{"formula": "Zr3Nb3Ir2", "sg": "Pmm2, No. 25", "xc": "r²SCAN-L", "volume [Å3/atom]": 18.4}
{"formula": "K2CuAuF6", "sg": "I4/mmm", "xc": "PBEsol", "volume [Å3/atom]": 15.2}
{"formula": "Cu4Al3", "sg": "Immm, No. 71", "xc": "r2SCAN", "volume [Å3/atom]": 12.8}
{"formula": "FeCo2Rh", "sg": "I-4m2, No. 119", "xc": "r2SCAN", "remark": "doubtful", "volume [Å3/atom]": 12.1}